First-principles data

compound & symmetry & case & theory & result \\
\hline
La2NiRuO6 & P21/c & (010) surface, 11.3 Å film & HISS & largest spin moment on one atom 1.756 μB \\
orthorhombic silver aluminium oxide & - & selenium substitutional on silver, substitution level 1/8 & SevenNet-0 (machine-learned potential) & substitution energy 1.24 eV \\
BaRhAl6 & P4/mmm & neutral barium vacancy defect, 32 atoms/cell & HSE06 & density of states within about 0.4 eV of the Fermi level 0.346 states/eV per atom \\
barium monouranate & Pbcm & strontium substitutional on barium, substitution level 1/4 & SCAN+rVV10 & calculated widest gap near the Fermi level 2.434 eV; calculated gap between filled and empty levels 2.434 eV \\